{"compound": "ThCr2Si2-type BaRu2As2", "system": "(101)-oriented surface, 4.0 Å thin film", "method": "PBEsol", "electron affinity [eV]": 3.9}
{"compound": "MgHfTa2O8", "space_group": "C2", "system": "neutral Hf interstitial, 24-atom cell, from the pure elements", "method": "PW91", "remark": "doubtful: it includes the strain energy of another functional's geometry", "defect formation energy [eV]": 3.1}
{"compound": "orthorhombic nickel germanide", "space_group": "Pnma", "system": "(100)-oriented surface, 8.1 Å thin film", "method": "PBEsol", "density of states within about 0.2 eV of the Fermi level [states/eV per atom]": 0.572}
{"compound": "scandium aluminate", "space_group": "Cm", "system": "substitutional titanium impurity at the scandium site (Ti_Sc) (4-fold site), doped with 16.7% titanium", "method": "PBE", "lattice constant a [Å]": 12.65, "lattice constant b [Å]": 3.110, "lattice constant c [Å]": 5.940, "mean distance from the doped site to its 4 nearest neighbours [Å]": 1.889, "change in volume per atom [%]": -1.104}
{"compound": "Te2Se", "space_group": "C2", "method": "PBE+D3(BJ)", "remark": "doubtful", "mean distance to the nearest neighbour [Å]": 2.731, "mean distance from Te to its 2 nearest neighbours [Å]": 2.821, "mean distance from Se to its 2 nearest neighbours [Å]": 2.731}
{"compound": "BaLaBiCl8 (barium lanthanum bismuth chloride)", "space_group": "C2", "method": "AM05", "hole mass (harmonic mean over directions) [m_e]": 1.643}
{"compound": "SnGe2SiO8", "space_group": "C2/m", "system": "neutral vacant oxygen site (Va_O) (next to 2 Ge and 1 Sn), vs. pure elements, 36 atoms/cell", "method": "LDA", "defect formation energy [eV]": 4.5}
{"compound": "ScInAlGaN4", "space_group": "P2/m", "method": "PBE", "remark": "doubtful: it includes the strain energy of another functional's geometry", "energy of mixing from ScInAl2N4 and ScInGa2N4 in the P2/m structure [meV/atom]": 11.95}
{"compound": "KSnAs (potassium tin arsenide)", "space_group": "P63mc", "system": "(10-10)-oriented surface, 7.1 Å thin film", "method": "HSEsol", "ionization potential [eV]": 3.4}
{"compound": "platinum disulfide", "space_group": "P-3m1", "system": "two-dimensional structure, N = 3 layers", "method": "r²SCAN", "electron affinity [eV]": 4.9}
{"compound": "manganese telluride", "space_group": "P63/mmc", "system": "(11-20)-oriented surface, 8.1 Å thin film", "method": "PBEsol", "remark": "doubtful: it includes the strain energy of another functional's geometry", "surface energy [J/m²]": 0.6}
{"compound": "MgCdZnO3 (magnesium cadmium zinc oxide)", "space_group": "P3m1", "system": "(11-20)-oriented surface, 10.1 Å thin film", "method": "PBE", "electron affinity [eV]": 4.4}
{"compound": "C15b ZrNi5", "system": "substitutional gold impurity at the nickel site (Au_Ni) (16-fold site), 1 out of 20", "method": "PW91", "remark": "doubtful", "density of states within about 0.4 eV of the Fermi level [states/eV per atom]": 0.987}
{"compound": "SnSSe", "space_group": "P3m1", "system": "two-dimensional structure, N = 2 layers", "method": "RPBE+D3", "electron affinity [eV]": 5.2}
{"compound": "KBiS2", "space_group": "R-3m", "system": "neutral Ar interstitial, 28-atom cell, from the pure elements", "method": "r²SCAN", "defect formation energy [eV]": 2.3}
{"compound": "cubic palladium diselenide", "system": "(001)-oriented surface, 6.2 Å thin film", "method": "PBEsol", "surface energy [J/m²]": 0.3}
{"compound": "intermetallic CrFeRh2", "space_group": "Pmmm", "system": "(110)-oriented surface, 4.2 Å thin film", "method": "r²SCAN+rVV10", "density of states within about 0.2 eV of the Fermi level [states/eV per atom]": 1.067, "spin polarisation near the Fermi level [%]": 17.78, "largest spin moment on one atom [μB]": 3.293}
{"compound": "Hf2ZrCN2", "space_group": "P-3m1", "method": "PBE", "lattice constant a [Å]": 3.254, "lattice constant c [Å]": 7.960, "density [g/cm³]": 11.11, "mean distance to the nearest neighbour [Å]": 2.297, "shortest distance between two atoms [Å]": 2.291}
{"compound": "intermetallic TiTaRu2", "space_group": "P4/mmm", "system": "neutral ruthenium-on-tantalum antisite defect (Ru_Ta), 32-atom supercell", "method": "PBEsol", "density of states within about 0.4 eV of the Fermi level [states/eV per atom]": 0.576}
{"compound": "Ga3AsSb2", "space_group": "P3m1", "system": "substitutional phosphorus impurity at the antimony site (P_Sb) (site 2 of 2), 1 out of 8", "method": "WC", "density of states within about 0.4 eV of the Fermi level [states/eV per atom]": 0.037}
{"compound": "WMoSi4 (tungsten molybdenum silicide)", "space_group": "P21/m", "system": "(010)-oriented surface, 6.8 Å thin film", "method": "rSCAN", "density of states within about 0.2 eV of the Fermi level [states/eV per atom]": 0.568}
{"compound": "GaAl3N4 (gallium aluminum nitride)", "space_group": "P3m1", "system": "(11-20)-oriented surface, 7.9 Å thin film", "method": "PBEsol", "electron affinity [eV]": 3.4}
{"compound": "bcc tantalum", "system": "(111)-oriented surface, 5.7 Å thin film", "experiment": "work function = 4 eV (bcc, single crystal, (111) face, thermionic emission)", "method": "PBEsol", "work function [eV]": 3.7}
{"compound": "rutile TiO2", "space_group": "P42/mnm", "system": "(100) surface, 9.2 Å film", "experiment": "TiO2 (rutile, P42/mnm): electron affinity = 4 eV (single crystal, derived from Au barrier height, assuming effective mass 9 m0, Au Schottky barrier)", "method": "rSCAN", "electron affinity [eV]": 5.3}